First-principles data

At the PET-OMAD-S (machine-learned potential) level, ordered SrMg<sub>0.25</sub>Zn<sub>0.75</sub> (I4/mmm, #139) shows a transverse speed of sound in a polycrystal of 2.146 km/s and an elastic Debye temperature of 228.6 K.
At the rVV10 level, C<sub>7</sub>H<sub>12</sub>Cl<sub>6</sub>N<sub>6</sub>O<sub>6</sub> (C2, #5) (under an applied pressure of 3 GPa) shows a calculated band gap of 3.60 eV.
At the DFT-PBEsol level, Zr<sub>2</sub>AgGa<sub>3</sub> intermetallic (R-3m, #166) shows an energy of formation of -0.48 eV/atom.
According to EAM (force field), L12 AgCu3 (Pm-3m) has a longitudinal speed of sound in a polycrystal of 3.827 km/s, a transverse speed of sound in a polycrystal of 1.481 km/s and an elastic Debye temperature of 209.7 K.
According to SevenNet-0 (machine-learned potential), ScHfTaO<sub>6</sub> (scandium hafnium tantalum oxide) (P-31c, #163) (remark: without LO-TO splitting) has a top optical phonon of 676 cm-1.
At the GAM level, In<sub>4</sub>NP<sub>2</sub>As (Pm, #6) shows a volume of 24.6 Å³/atom.
At the DFT (r2SCAN) level, Ti<sub>2</sub>WAl<sub>2</sub> intermetallic (C2/m, #12) (biaxially strained by -1.2% in the (001) plane) shows a lattice constant a of 12.75 Å, a lattice constant b of 4.420 Å, a lattice constant c of 2.835 Å, a density of 7.068 g/cm³, a mean distance to the nearest neighbour of 2.623 Å and a shortest distance from Ti to its first shell of neighbours of 2.660 Å.
At the HISS level, Pt<sub>2</sub>NiAgCo<sub>8</sub> intermetallic (P2/m, #10) (-2% [010] uniaxial strain) shows a net moment of 1.47 μB/atom.
At the DFT (r2SCAN) level, Ti<sub>2</sub>TaSn intermetallic (P4<sub>2</sub>/mmc, #131) (biaxially strained by +1% in the (001) plane) shows a lattice constant a of 5.284 Å, a lattice constant c of 5.253 Å, a density of 8.953 g/cm³, a mean distance to the nearest neighbour of 2.708 Å, a shortest distance from Ta to its first shell of neighbours of 2.626 Å and a longest distance from Ta to its first shell of neighbours of 3.231 Å.
According to HISS, PtCoNi<sub>2</sub>Si<sub>8</sub> (platinum cobalt nickel silicide) (R-3m, #166) (under an applied pressure of 6 GPa) has a calculated band gap of 0.00 eV.
According to PBEsol+SOC, Mn2Cu9Sb (P4/mmm) has a calculated band gap of 0.00 eV.
At the r2SCAN+D3(BJ)-ATM level, InGa3Al2N6 (C222) shows a hole mass (harmonic mean over directions) of 0.475 m_e.
According to hybrid DFT (HSE06), Sc<sub>2</sub>Rh<sub>4</sub>TlAl intermetallic (P4/mmm, #123) has a lowest optical phonon at the zone centre (negative if imaginary) of 111.9 cm⁻¹.
According to DFT (r2SCAN), Ba<sub>2</sub>UZnO<sub>6</sub> (barium uranium zinc oxide) (Fm-3m, #225) has a calculated band gap of 1.95 eV.
At the DFT-PBEsol level, CoNi<sub>2</sub>Pd intermetallic (P4/mmm, #123) shows a bulk modulus of 221 GPa.
According to MS-B86bl, Sr<sub>4</sub>GaSi<sub>3</sub> (strontium gallium silicide) (Pmm2, #25) has a calculated band gap of 0.00 eV.
At the DFT (r2SCAN) level, wolframite-type gallium tantalate (biaxially strained by +1% in the (001) plane) (remark: doubtful) shows a hole mass (harmonic mean over directions) of 1.390 m_e.
At the HSE06+D3 level, C<sub>2</sub>H<sub>12</sub>Ga<sub>2</sub>N<sub>2</sub> (P2<sub>1</sub>/c, #14) shows a calculated band gap of 6.07 eV.
According to hybrid DFT (HSE06), Gd<sub>2</sub>C (digadolinium carbide) (R-3m, #166) has a density of states within about 0.2 eV of the Fermi level of 0.383 states/eV per atom, a spin polarisation near the Fermi level of 24.82 %, a shear modulus (Hill average) of 27.41 GPa, a Young's modulus (Hill average) of 69.66 GPa, an elastic constant C11 of 140.9 GPa and an elastic constant C12 of 38.17 GPa.
According to DFT (r2SCAN), Mo<sub>2</sub>Co<sub>3</sub>Si<sub>4</sub> (molybdenum cobalt silicide) (Imm2, #44) (biaxially strained by +2.4% in the (001) plane) (remark: doubtful) has an energy relative to the unstrained cell of 16.28 meV/atom.
At the hybrid DFT (HSE06) level, MgCoCl3I (P1) shows a calculated band gap of 3.94 eV.
According to DFT-PBEsol, NdMgPO (R-3m, #166) (ε<sub>biax</sub> = +1.6% in the (11-20) plane, all other strains zero) has a mean distance to the nearest neighbour of 2.396 Å, a shortest distance from Mg to its first shell of neighbours of 2.493 Å and a longest distance from Mg to its first shell of neighbours of 3.035 Å.
According to MS1, ordered MoS<sub>0.5</sub>Te<sub>1.5</sub> (P-3m1, #164) (P3m1 atomic arrangement with 14% mixed pairs) (remark: doubtful: it includes the strain energy of another functional's geometry) has an energy relative to the P3m1 order with 22% unlike pairs of 3.347 meV/atom.
According to MACE-MPA-0 (machine-learned potential), Cs<sub>3</sub>Tl<sub>2</sub>GaO<sub>6</sub> (cesium thallium gallium oxide) (C2/m, #12) has a volume of 17.8 Å³/atom.